formula, space group, case, functional, remark, result
MgZn3Se4, P-43m, "Sn on Se's site, an ordered alloy", r²SCAN with HSE06 band edges, -, zero phonon line (electron capture at charge +1) 1.53 eV; relaxation energy (electron capture at charge +1) 0.96 eV; mean phonon energy (electron capture at charge +1) 17 meV; lower bound on the Huang Rhys factor (electron capture at charge +1) 58.0; classical barrier to nonradiative capture (electron capture at charge +1) 0.09 eV; emission width at 300 K (electron capture at charge +1) 0.53 eV
a-HfO2 on monolayer WS2, -, W atom (bonded to 5 S at 2.37 to 2.40 Å; 2.3 Å from the defect's centre; 3.0 Å into the monolayer WS2 from the other interface) at an S vacancy (charge 0; 1.5 Å into the monolayer WS2 from the interface) in a stack, HSE06 ΔSCF on HSE06+D3(BJ) geometries, atoms' shifts narrowly missed their lab check; one small model of the interface, core-level W 4f binding-energy shift (relative to the same atom without the defect) -0.06 eV
the reaction cyclo[C(CH3)(SiCl2)CHCHCHCH]* → cyclo[C(CH3)(SiCl)CHCHCHCH]* + Cl* on Sc/Si-terminated ScSi(010) (axes c < a < b), -, -, harmonic transition-state theory on optB88-vdW//rev-vdW-DF2, the same calculation in rev-vdW-DF2 missed its lab check on barriers; the saddle is mainly another motion than the bond's breaking; further bonds break past the saddle, log10 of the forward rate constant in s⁻¹ (200 °C) 11.2; log10 of the forward rate constant in s⁻¹ (300 °C) 11.5; log10 of the forward rate constant in s⁻¹ (400 °C) 11.7
gaseous InMe2(SiH3), -, name: dimethyl(silyl)indium, binary-encounter-Bethe (BEB) theory on G0W0 levels//ωB97X-D3(BJ), not checked against measurements, total electron-impact ionization cross section at 10 eV 0.301 Å²; total electron-impact ionization cross section at 12 eV 1.04 Å²; total electron-impact ionization cross section at 15 eV 3.13 Å²; total electron-impact ionization cross section at 20 eV 6.99 Å²; total electron-impact ionization cross section at 30 eV 12.1 Å²; total electron-impact ionization cross section at 50 eV 15.7 Å²
wurtzite gallium mononitride, #186, "iron replacing gallium next to beryllium in an interstitial position, charge +1, spin 2, about Cs symmetry, nucleus: Ga with 4 N at 1.94 to 1.95 Å, 2.9 Å from the atom with the most spin", DFT-HSE06, -, quadrupole coupling eQVzz/h of ⁶⁹Ga -4.77 MHz; field-gradient asymmetry η 0.15; net spin on the atom (in its Voronoi cell) 0.009 electrons; net s spin on the atom (in its PAW sphere) 0.001 electrons; net p spin on the atom (in its PAW sphere) 0.002 electrons; net d spin on the atom (in its PAW sphere) 0.004 electrons
"bare θ-TaN(0001), ending in Ta", -, "Cl atom (in Cl2Hf; bonded to Hf, and to Ta of the surface; one of 2 alike) of reacted HfCl4 (split into Cl2Hf (on Ta) and 2 × Cl (on Ta)), coverage 1.12 per nm²", RPBE ΔSCF on r²SCAN+rVV10 geometries, "its lab check passed, but had no case like this; the surface is metastable, as it has a lower form; other products may be lower", "core-level Cl 2p3/2 binding energy (from the Fermi level, calibrated to one measured line) 199.11 eV"
clean amorphous InGaZnO4 surface, -, "N atom (in C2H6N; bonded to 2 C, and to Ga of the surface) of the adsorbed product of the step Hf(NMe2)3* → Hf(NMe2)2* + NMe2* (earlier: Hf(NMe2)4 dissociates at its bond to NMe2), surface concentration Γ = 0.86 nm⁻²", r²SCAN+rVV10, "one small patch, and a learned potential made the glass; the product may have lower forms", bond length N-C 1.45 Å; bond length N-Ga (to the surface) 1.85 Å; height above the adsorbate-free surface's top heavy atom 0.7 Å
beta-gallium sesquioxide, -, "beryllium replacing gallium next to carbon replacing oxygen, charge 0, spin 1/2, on the Ga site with 4 O at a mean 1.84 Å and the O site with 3 Ga at a mean 1.87 Å, about C1 symmetry, nucleus: Ga with 3 O at 1.83 to 1.89 Å and 1 C at 1.96 Å, 1.96 Å from the atom with the most spin", DFT-HSE06, this charge is never the stable one, quadrupole coupling eQVzz/h of ⁶⁹Ga -40.6 MHz; field-gradient asymmetry η 0.22; net spin on the atom (in its Voronoi cell) 0.017 electrons; net s spin on the atom (in its PAW sphere) -0.002 electrons; net p spin on the atom (in its PAW sphere) 0.004 electrons; net d spin on the atom (in its PAW sphere) 0.011 electrons
"HfO2(-111) (monoclinic, hydroxylated, 2.3 terminal OH nm⁻² + 2.3 bridging OH nm⁻²)", -, "surface Hf atom (bonded to 6 O, and to N of the adsorbate; 1.5 Å below the adsorbate-free surface's top heavy atom) beside the adsorbed product of the step O-H* + O-Zr(NMe2)3* → (O)2Zr(NMe2)2* + HNMe2 (earlier: Zr(NMe2)4 binds at O-H and loses NMe2 as HNMe2), surface concentration Γ = 0.76 nm⁻²", r²SCAN ΔSCF on r²SCAN+rVV10 geometries, "its lab check passed, but had no case like this; its calibration, in a metal, may not carry over; the product may have lower forms; less sure for a transition metal in a compound", "core-level Hf 4f7/2 binding energy (from the vacuum level of the adsorbate-free surface, calibrated to one measured line) 21.25 eV"
outward N diffusion at stepped Ru(10-15), -, "1.0 N/nm², subsurface (≤ 2.15 Å deep) → surface, most stable site of each", rev-vdW-DF2, this method missed its lab check, overall barrier (without zero-point energy) 0.02 eV; zero-point correction to the barrier -0.02 eV; rate prefactor (300 °C) 6.4e+12 s⁻¹
(01-12)-oriented Cr2O3 with a clean surface, -, "reaction Cr* + NbCl5(g) → [1 Nb in Cr's place, with 2 Cl adsorbed]* + CrCl3(g) at a top Cr atom (originally bonded to 5 O), 1.32 nm^2 surface supercell", r²SCAN+rVV10, not checked against measurements, reaction energy of the conversion -1.19 eV
p(2×2)-reconstructed clean Si(100) with buckled dimers, -, "one impact of a neutral 25 eV F atom, 0 K slab, normal-incidence trajectory whose line lies 1.79 Å from one Si at the top and 0.84 Å from another Si 1.4 Å under the top", r²SCAN molecular dynamics, "not checked against measurements; not converged with the k-mesh; one trajectory, not a mean", "relaxed depth of the F that stays (below the host's highest atom, negative above it) 4.0 Å; number of the slab's bonds left broken (between the atoms that remain, after relaxing) 4; number of new bonds in the slab (between the atoms that remain, after relaxing) 6"
amorphous In-Ga-Zn oxide (In:Ga:Zn = 10:1:1), -, "O atom (neighbours Ga at 1.99 Å (which has 5 O), In at 2.10 Å (5 O), In at 2.16 Å (5 O), In at 2.48 Å (6 O)), defect-free, quenched sample 6, 1 eV broadening, energy scale calibrated to ZnO's measured peak", r²SCAN with half a core hole, such values missed their lab check; a learned potential made the glass, onset of the O K-edge absorption (where the cross-section reaches 0.25 Mb) 532.00 eV; centroid of the O K-edge absorption (over 528 to 548 eV) 538.37 eV; peak energy of the O K-edge absorption (1st of 2 peaks) 533.9 eV; peak energy of the O K-edge absorption (2nd of 2 peaks) 537.0 eV
O vacancy with added Cl near the amorphous HfO2/amorphous Al2O3 interface, -, distance from interface 1 into the amorphous Al2O3: 0.1 Å, DFT-r2SCAN, one site in one model; shallow levels aren't counted; the passivant doesn't stay bonded at the defect; includes a wider rearrangement of the stack; its depth differs with its charge, stable charge with the Fermi level at the VBM of amorphous HfO2 3 e; stable charge with the Fermi level at the CBM of amorphous HfO2 1 e
ZrN(100) + 19.1 O/nm² (adsorbed on the bare surface), -, "reaction H2O(g) → O(surface) + H2(g), 0.84 nm^2 surface supercell", RPBE//r²SCAN+rVV10, "not checked against measurements; a rebuilt layer, which a real surface needn't reach; the slab may be too thin", mean reaction energy (from zero up to this coverage) -0.68 eV
reaction Ru(dmbd)(CO)2* → Ru(dmbd)(CO)* + CO* on Al/Ru-terminated RuAl(110), -, "dmbd: 2,3-dimethylbutadiene", r²SCAN+rVV10//rev-vdW-DF2, the same calculation in rev-vdW-DF2 missed its lab check; the slab's lower magnetic state isn't used, activation barrier from the adsorbed reactant 0.31 eV
single Ru adatom on Ni(111) with both in-plane lattice constants reduced by 1.5%, -, -, RPBE, -, distance to the nearest Ni atom (at the easiest hop's saddle) 2.31 Å; height above the clean surface's outermost atom (at the easiest hop's saddle) 1.82 Å; Bader charge (at the easiest hop's saddle) 0.06 e; magnitude of its Hirshfeld spin moment (at the easiest hop's saddle) 2.44 μB
zincblende Si0.5Ge0.5, -, "tungsten in an interstitial position, an ordered alloy, charge +1, spin 1/2, about C3v symmetry, nucleus: Si with 4 Ge at 2.40 to 2.41 Å, 6.04 Å from the atom with the most spin, mean of 3 alike", DFT-HSE06, sensitive to the k-mesh; the isotropic part lacks core polarization, principal ²⁹Si hyperfine value (smallest in size) -5.00 MHz; principal ²⁹Si hyperfine value (middle in size) -5.01 MHz; principal ²⁹Si hyperfine value (largest in size) -8.13 MHz
Ga3AlP4, P-43m, "H on P's site, an ordered alloy", G₀W₀@r²SCAN + r²SCAN relaxation energies, not converged with the cell's size; not checked against measurements, transition level above valence band (+2/0) 0.98 eV
surface reaction CCHCHCHC(a) → CCHCCHC(a) + H(a) on the Si termination of TiSi(210) (unit cell axes b < c < a), -, -, r²SCAN+rVV10//rev-vdW-DF2, not checked against measurements, reaction energy (each species adsorbed separately) 0.37 eV
Pb2ZrTiO6, R3m, Fe on Zr's site, DD-RSH-CAM, this method missed its lab check, highest stable charge 2 e
Y segregated to the coincidence interface between Cu(111) and Ru(0001), -, "Γ = 1/0.72 atoms/nm², 13:12 interface supercell, twisted by 16.1°, Ru lattice strained -2.7% and -2.7%", DFT-r2SCAN, "this method missed its lab check; an idealized interface, with no sites tried inside the Ru; the conductor would break within itself first", Rice-Wang change in the work of separation per solute atom (negative if embrittling) (solute on the Ru fracture surface) -1.42 eV; change in the work of separation per area (solute on the Ru fracture surface) -0.32 J/m²
H/Ge(111) at a coverage of one H on every top-layer Ge atom, -, "etch step (*Ge)SiH3 + HF(g) → *GeH + SiH3F(g) (HF breaking the last Si-Ge back bond), supercell cross-section 1.25 nm²", transition-state theory on HSE06-D3(BJ)//r²SCAN+rVV10, r2SCAN+rVV10 missed its lab check on barriers, "log10 of the rate of crossing the barrier in s⁻¹ (from the gas at 1 Torr, per free site, 25 °C) -20.9; log10 of the rate of crossing the barrier in s⁻¹ (from the gas at 1 Torr, per free site, 250 °C) -10.9; log10 of the rate of crossing the barrier in s⁻¹ (from the gas at 1 Torr, per free site, 600 °C) -5.4; log10 of the rate constant of crossing the barrier in s⁻¹ (from the adsorbed state, 25 °C) -13.0"
a-In–Ga–Zn–O with cation ratio In:Ga:Zn = 2:1:3, -, "Zn atom (neighbours O at 1.91, 1.92 and 2.09 Å; H at 1.67 Å; nearest metal Zn at 2.69 Å; 1.67 Å from the defect) at interstitial H (charge -1; as H on metal; nearest metals Zn at 1.7 Å, Zn at 1.7 Å, Zn at 2.5 Å, Zn at 2.7 Å and In at 3.0 Å)", DFT-r2SCAN, "such values missed their lab check; a learned potential made the glass; usually not the lowest form at this charge; includes a lasting rearrangement of the glass; the sign means little, as η is near 1", quadrupole coupling C_Q of ⁶⁷Zn -25.0 MHz; field-gradient asymmetry η 0.92